Computed values

According to DFT-r2SCAN, a Zn atom (bonded to 3 O and 1 H; to 3 O without the defect; 1.69 Å from the defect) at interstitial H (charge -1; as H on metal; nearest metals Zn at 1.7 Å, Zn at 1.7 Å, In at 2.5 Å, Ga at 3.0 Å and Zn at 3.2 Å) in a-In–Ga–Zn–O with cation ratio In:Ga:Zn = 2:1:1 (remark: not checked against measurements; a learned potential made the glass; usually not the lowest form at this charge; without the cell's charged background, about 0.2 eV higher per unit of positive charge; with the core hole its sign may differ) has a Zn 1s BE shift (initial state only) vs. mean Zn BE of the defect-free film of -0.17 eV and a Zn 1s binding energy shift without final-state effects, relative to the same atom in the absence of the defect of -0.62 eV.

According to DFT-r2SCAN, a Zn atom (bonded to 4 O; 3.81 Å from the defect) at an O vacancy holding one H (charge -1; as H on metal; the missing O was bonded to 1 In and 2 Zn; nearest metals Zn at 1.9 Å, Zn at 2.3 Å, Zn at 2.9 Å, In at 2.9 Å and Zn at 3.3 Å) in a-In–Ga–Zn–O with cation ratio In:Ga:Zn = 1:1:2 (remark: not checked against measurements; a learned potential made the glass; it may ionize in a larger cell; metals trap two of the electrons, and in HSE06 such forms are almost never as stable as charge +1; includes a lasting rearrangement of the glass; without the cell's charged background, about 0.2 eV higher per unit of positive charge; with the core hole its sign may differ) has a Zn 1s BE shift (initial state only) vs. mean Zn BE of the defect-free film of -0.08 eV and a Zn 1s binding energy shift without final-state effects, relative to the same atom in the absence of the defect of -0.27 eV.

At the DFT-r2SCAN level, a Zn atom (bonded to 4 O; 3.19 Å from the defect) at an O vacancy (charge 0; the missing O was bonded to 3 In; nearest metals In at 1.8 Å, In at 1.9 Å, In at 2.3 Å, Zn at 3.1 Å and Zn at 3.2 Å) in amorphous In-Zn oxide (In:Zn = 1:5) (remark: not checked against measurements; a learned potential made the glass; with the core hole its sign may differ) shows a Zn 1s BE shift (initial state only) vs. mean Zn BE of the defect-free film of 0.20 eV and a Zn 1s binding energy shift without final-state effects, relative to the same atom in the absence of the defect of -0.01 eV.

According to DFT-r2SCAN, a Zn atom (bonded to 4 O; 2.63 Å from the defect) at interstitial H (charge -1; as a hydroxyl; nearest metals Zn at 2.4 Å, Zn at 2.4 Å, Zn at 2.6 Å, In at 2.9 Å and In at 3.0 Å) in a-In–Ga–Zn–O with cation ratio In:Ga:Zn = 2:1:2 (remark: not checked against measurements; a learned potential made the glass; it may ionize in a larger cell; metals trap two of the electrons, and in HSE06 such forms are almost never as stable as charge +1; includes a lasting rearrangement of the glass; without the cell's charged background, about 0.2 eV higher per unit of positive charge; with the core hole its sign may differ) has a Zn 1s BE shift (initial state only) vs. mean Zn BE of the defect-free film of -0.17 eV and a Zn 1s binding energy shift without final-state effects, relative to the same atom in the absence of the defect of -0.03 eV.

At the DFT-r2SCAN level, a Zn atom (bonded to 3 O; to 4 O without the defect; 3.45 Å from the defect) at interstitial H (charge -1; as a hydroxyl; nearest metals Zn at 2.4 Å, Zn at 2.4 Å, In at 2.6 Å, Zn at 2.7 Å and Zn at 2.7 Å) in a-In–Ga–Zn–O with cation ratio In:Ga:Zn = 1:3:6 (remark: not checked against measurements; a learned potential made the glass; metals trap two of the electrons, and in HSE06 such forms are almost never as stable as charge +1; without the cell's charged background, about 0.2 eV higher per unit of positive charge; with the core hole its sign may differ) shows a Zn 1s BE shift (initial state only) vs. mean Zn BE of the defect-free film of 0.81 eV and a Zn 1s binding energy shift without final-state effects, relative to the same atom in the absence of the defect of 0.05 eV.

According to DFT-r2SCAN, a Zn atom (bonded to 4 O; 3.28 Å from the defect) at an O vacancy holding one H (charge +1; as H on metal; the missing O was bonded to 2 Ga and 1 Zn; nearest metals Ga at 1.7 Å, Zn at 1.8 Å, Ga at 3.0 Å, Zn at 3.5 Å and Zn at 3.5 Å) in amorphous gallium-zinc oxide (1:5 Ga:Zn) (remark: not checked against measurements; a learned potential made the glass; includes a lasting rearrangement of the glass; without the cell's charged background, about 0.2 eV higher per unit of positive charge; with the core hole its sign may differ) has a Zn 1s BE shift (initial state only) vs. mean Zn BE of the defect-free film of -0.16 eV and a Zn 1s binding energy shift without final-state effects, relative to the same atom in the absence of the defect of -0.17 eV.

At the DFT-r2SCAN level, a Zn atom (bonded to 4 O; 3.48 Å from the defect) at an O vacancy (charge 0; the missing O was bonded to 3 Ga; nearest metals Ga at 1.5 Å, Ga at 1.7 Å, Ga at 2.7 Å, Zn at 3.1 Å and Zn at 3.2 Å) in amorphous Ga-Zn oxide (Ga:Zn = 1:1) (remark: not checked against measurements; a learned potential made the glass; with the core hole its sign may differ) shows a Zn 1s BE shift (initial state only) vs. mean Zn BE of the defect-free film of -0.14 eV and a Zn 1s binding energy shift without final-state effects, relative to the same atom in the absence of the defect of -0.09 eV.

According to DFT-r2SCAN, a Zn atom (bonded to 4 O; 3.84 Å from the defect) at an O vacancy holding two H (charge +2; as one H on metal and a hydroxyl; the missing O was bonded to 2 In and 1 Zn; nearest metals Zn at 1.9 Å, In at 2.0 Å, In at 2.3 Å, In at 3.2 Å and In at 3.4 Å) in amorphous indium-zinc oxide (1:1 In:Zn) (remark: not checked against measurements; a learned potential made the glass; without the cell's charged background, about 0.2 eV higher per unit of positive charge; with the core hole its sign may differ) has a Zn 1s BE shift (initial state only) vs. mean Zn BE of the defect-free film of 0.35 eV and a Zn 1s binding energy shift without final-state effects, relative to the same atom in the absence of the defect of 0.13 eV.

According to DFT-r2SCAN, a Zn atom (with a share of the trapped electrons; neighbours O at 1.96, 1.98 and 2.18 Å; nearest metal In at 2.78 Å; 4.15 Å from the defect) at interstitial H (charge -1; as a hydroxyl; nearest metals Zn at 2.4 Å, Ga at 2.5 Å, Ga at 2.7 Å, Zn at 2.9 Å and Zn at 2.9 Å) in amorphous form of InGaZnO₄ (remark: not checked against measurements; a learned potential made the glass; it may ionize in a larger cell; metals trap two of the electrons, and in HSE06 such forms are almost never as stable as charge +1; without the cell's charged background, about 0.2 eV higher per unit of positive charge; with the core hole its sign may differ) has a Zn 1s BE shift (initial state only) vs. mean Zn BE of the defect-free film of 0.49 eV and a Zn 1s binding energy shift without final-state effects, relative to the same atom in the absence of the defect of 0.23 eV.

At the DFT-r2SCAN level, a Zn atom (neighbours O at 1.90, 1.97 and 2.01 Å; H at 1.65 Å; nearest metal Ga at 2.89 Å; 1.65 Å from the defect) at interstitial H (charge -1; as H on metal; nearest metals Zn at 1.7 Å, Ga at 1.7 Å, Zn at 2.3 Å, Zn at 2.7 Å and Ga at 3.1 Å) in a-In–Ga–Zn–O with cation ratio In:Ga:Zn = 4:1:1 (remark: not checked against measurements; a learned potential made the glass; usually not the lowest form at this charge; without the cell's charged background, about 0.2 eV higher per unit of positive charge; with the core hole its sign may differ) shows a Zn 1s BE shift (initial state only) vs. mean Zn BE of the defect-free film of 0.37 eV and a Zn 1s binding energy shift without final-state effects, relative to the same atom in the absence of the defect of -0.05 eV.

At the DFT-r2SCAN level, a Zn atom (bonded to 5 O; to 4 O without the defect; 2.30 Å from the defect) at interstitial H (charge +1; as a hydroxyl; nearest metals Zn at 2.3 Å, Zn at 2.5 Å, Zn at 2.5 Å, In at 2.6 Å and Ga at 2.7 Å) in a-In–Ga–Zn–O with cation ratio In:Ga:Zn = 1:1:4 (remark: not checked against measurements; a learned potential made the glass; without the cell's charged background, about 0.2 eV higher per unit of positive charge; with the core hole its sign may differ) shows a Zn 1s BE shift (initial state only) vs. mean Zn BE of the defect-free film of -0.04 eV and a Zn 1s binding energy shift without final-state effects, relative to the same atom in the absence of the defect of -0.02 eV.

According to DFT-r2SCAN, a Zn atom (bonded to 4 O; 3.15 Å from the defect) at an O vacancy (charge 0; the missing O was bonded to 1 Ga and 3 Zn; nearest metals Zn at 1.5 Å, Ga at 1.7 Å, Zn at 2.0 Å, Zn at 3.1 Å and Zn at 3.2 Å) in amorphous gallium-zinc oxide (1:2 Ga:Zn) (remark: not checked against measurements; a learned potential made the glass; with the core hole its sign may differ) has a Zn 1s BE shift (initial state only) vs. mean Zn BE of the defect-free film of -0.32 eV and a Zn 1s binding energy shift without final-state effects, relative to the same atom in the absence of the defect of -0.07 eV.

At the DFT-r2SCAN level, a Zn atom (bonded to 4 O and 1 H; to 4 O without the defect; 1.76 Å from the defect) at interstitial H (charge -1; as H on metal; nearest metals Zn at 1.7 Å, Zn at 1.8 Å, Zn at 1.9 Å, In at 3.3 Å and In at 3.3 Å) in a-In–Ga–Zn–O with cation ratio In:Ga:Zn = 5:1:3 (remark: not checked against measurements; a learned potential made the glass; usually not the lowest form at this charge; without the cell's charged background, about 0.2 eV higher per unit of positive charge; with the core hole its sign may differ) shows a Zn 1s BE shift (initial state only) vs. mean Zn BE of the defect-free film of 0.09 eV and a Zn 1s binding energy shift without final-state effects, relative to the same atom in the absence of the defect of -0.15 eV.

At the DFT-r2SCAN level, a Zn atom (bonded to 5 O; to 4 O without the defect; 2.09 Å from the defect) at an O vacancy (charge +2; the missing O was bonded to 1 In and 3 Zn; nearest metals Zn at 2.1 Å, In at 2.2 Å, Zn at 2.3 Å, Zn at 2.4 Å and In at 3.4 Å) in amorphous In-Zn oxide (In:Zn = 1:3) (remark: not checked against measurements; a learned potential made the glass; includes a lasting rearrangement of the glass; without the cell's charged background, about 0.2 eV higher per unit of positive charge; with the core hole its sign may differ) shows a Zn 1s BE shift (initial state only) vs. mean Zn BE of the defect-free film of -0.08 eV and a Zn 1s binding energy shift without final-state effects, relative to the same atom in the absence of the defect of 0.16 eV.

At the DFT-r2SCAN level, a Zn atom (bonded to 4 O; 3.55 Å from the defect) at an O vacancy (charge 0; the missing O was bonded to 2 In and 2 Zn; nearest metals In at 1.4 Å, Zn at 2.2 Å, Zn at 2.6 Å, Zn at 2.6 Å and In at 2.7 Å) in amorphous In-Ga-Zn oxide (In:Ga:Zn = 5:1:6) (remark: not checked against measurements; a learned potential made the glass; with the core hole its sign may differ) shows a Zn 1s BE shift (initial state only) vs. mean Zn BE of the defect-free film of -0.24 eV and a Zn 1s binding energy shift without final-state effects, relative to the same atom in the absence of the defect of -0.07 eV.

According to DFT-r2SCAN, a Zn atom (bonded to 4 O; 3.60 Å from the defect) at interstitial H (charge -1; as a hydroxyl; nearest metals Ga at 2.4 Å, Zn at 2.5 Å, Ga at 2.8 Å, Ga at 2.9 Å and In at 3.0 Å) in a-In–Ga–Zn–O with cation ratio In:Ga:Zn = 4:2:3 (remark: not checked against measurements; a learned potential made the glass; it may ionize in a larger cell; metals trap two of the electrons, and in HSE06 such forms are almost never as stable as charge +1; includes a lasting rearrangement of the glass; without the cell's charged background, about 0.2 eV higher per unit of positive charge; with the core hole its sign may differ) has a Zn 1s BE shift (initial state only) vs. mean Zn BE of the defect-free film of -0.29 eV and a Zn 1s binding energy shift without final-state effects, relative to the same atom in the absence of the defect of -0.09 eV.

At the DFT-r2SCAN level, a Zn atom (bonded to 4 O; 3.20 Å from the defect) at interstitial H (charge -1; as H on metal; nearest metals Zn at 1.6 Å, In at 1.9 Å, Zn at 2.7 Å, Zn at 2.8 Å and Zn at 2.8 Å) in amorphous In-Zn oxide (In:Zn = 1:2) (remark: not checked against measurements; a learned potential made the glass; the structure isn't a minimum in HSE06; usually not the lowest form at this charge; without the cell's charged background, about 0.2 eV higher per unit of positive charge; with the core hole its sign may differ) shows a Zn 1s BE shift (initial state only) vs. mean Zn BE of the defect-free film of 0.49 eV and a Zn 1s binding energy shift without final-state effects, relative to the same atom in the absence of the defect of 0.01 eV.

According to DFT-r2SCAN, a Zn atom (bonded to 4 O; 2.82 Å from the defect) at interstitial H (charge -1; as H on metal; nearest metals In at 1.8 Å, Ga at 2.7 Å, Ga at 2.7 Å, Zn at 2.8 Å and Zn at 2.9 Å) in a-In–Ga–Zn–O with cation ratio In:Ga:Zn = 1:3:2 (remark: not checked against measurements; a learned potential made the glass; usually not the lowest form at this charge; without the cell's charged background, about 0.2 eV higher per unit of positive charge; with the core hole its sign may differ) has a Zn 1s BE shift (initial state only) vs. mean Zn BE of the defect-free film of 0.25 eV and a Zn 1s binding energy shift without final-state effects, relative to the same atom in the absence of the defect of 0.02 eV.

At the DFT-r2SCAN level, a Zn atom (bonded to 5 O; to 6 O without the defect; 2.54 Å from the defect) at an O vacancy (charge +2; the missing O was bonded to 1 In and 3 Zn; nearest metals Zn at 2.2 Å, In at 2.3 Å, Zn at 2.5 Å, Zn at 2.5 Å and Zn at 3.4 Å) in a-In–Ga–Zn–O with cation ratio In:Ga:Zn = 3:1:2 (remark: not checked against measurements; a learned potential made the glass; without the cell's charged background, about 0.2 eV higher per unit of positive charge; with the core hole its sign may differ) shows a Zn 1s BE shift (initial state only) vs. mean Zn BE of the defect-free film of 0.08 eV and a Zn 1s binding energy shift without final-state effects, relative to the same atom in the absence of the defect of 0.42 eV.

At the DFT-r2SCAN level, a Zn atom (bonded to 4 O; 3.60 Å from the defect) at interstitial H (charge -1; as a hydroxyl; nearest metals Zn at 2.3 Å, Zn at 2.4 Å, Ga at 2.5 Å, In at 2.7 Å and In at 3.0 Å) in a-In–Ga–Zn–O with cation ratio In:Ga:Zn = 1:2:1 (remark: not checked against measurements; a learned potential made the glass; metals trap two of the electrons, and in HSE06 such forms are almost never as stable as charge +1; without the cell's charged background, about 0.2 eV higher per unit of positive charge; with the core hole its sign may differ) shows a Zn 1s BE shift (initial state only) vs. mean Zn BE of the defect-free film of 0.35 eV and a Zn 1s binding energy shift without final-state effects, relative to the same atom in the absence of the defect of -0.01 eV.

At the DFT-r2SCAN level, a Zn atom (neighbours O at 1.97, 2.00 and 2.00 Å; H at 1.76 Å; nearest metal In at 3.08 Å; 1.76 Å from the defect) at an O vacancy holding two H (charge +2; as one H on metal and a hydroxyl; the missing O was bonded to 1 In and 3 Zn; nearest metals In at 2.0 Å, Zn at 2.1 Å, Zn at 2.3 Å, Zn at 2.8 Å and Zn at 3.1 Å) in a-In–Ga–Zn–O with cation ratio In:Ga:Zn = 3:1:1 (remark: not checked against measurements; a learned potential made the glass; without the cell's charged background, about 0.2 eV higher per unit of positive charge; with the core hole its sign may differ) shows a Zn 1s BE shift (initial state only) vs. mean Zn BE of the defect-free film of 0.93 eV and a Zn 1s binding energy shift without final-state effects, relative to the same atom in the absence of the defect of 0.83 eV.

According to DFT-r2SCAN, a Zn atom (bonded to 4 O; 3.45 Å from the defect) at an O vacancy (charge +2; the missing O was bonded to 3 In; nearest metals In at 2.2 Å, In at 2.4 Å, In at 2.6 Å, In at 3.2 Å and Zn at 3.3 Å) in amorphous In-Zn oxide (In:Zn = 2:1) (remark: not checked against measurements; a learned potential made the glass; without the cell's charged background, about 0.2 eV higher per unit of positive charge; with the core hole its sign may differ) has a Zn 1s BE shift (initial state only) vs. mean Zn BE of the defect-free film of -0.04 eV and a Zn 1s binding energy shift without final-state effects, relative to the same atom in the absence of the defect of 0.10 eV.